DFT results

compound & case & method & magnetic moment summed over the atomic spheres of the MgF2 at 110.67 fs [Bohr magnetons] \\
\hline
initially bare MgO(100), then modified (O replaced by 2 F: 0.7 per nm²) & recoil ejection of MgF2 from the surface, kick along the outward normal to the group MgF2 as a whole with ligands that it shared with its neighbours, which has 4 Mg-O and 5 F-Mg bonds to the surface and whose Mg lies 1.41 Å below the highest atom, 1.41 nm² cell at 0 K, one trajectory after a recoil of 11.7 eV & r2SCAN molecular dynamics & 0.00 \\